{"compound": "Si", "system": "sulfur on a lattice site next to a chlorine interstitial defect, charge 0, spin 1/2, about Cs symmetry, nucleus: Si with 1 Cl at 2.09 Å and 3 Si at 2.32 to 2.34 Å, 4.77 Å from the atom with the most spin", "method": "DFT-HSE06", "remark": "the isotropic part lacks core polarization", "principal ²⁹Si hyperfine value (smallest in size) [MHz]": -9.19, "principal ²⁹Si hyperfine value (middle in size) [MHz]": -9.29, "principal ²⁹Si hyperfine value (largest in size) [MHz]": -28.6}